PET-OMAD-S (machine-learned potential) predicts that rhombohedral In3Ga5P6As2 (R3m) has an elastic constant C44 of 30.53 GPa, a Poisson's ratio (Hill average) of 0.283, a Vickers hardness (empirical estimate) of 5.224 GPa, a longitudinal speed of sound in a polycrystal of 4.928 km/s, a transverse speed of sound in a polycrystal of 2.713 km/s and an elastic Debye temperature of 317.9 K.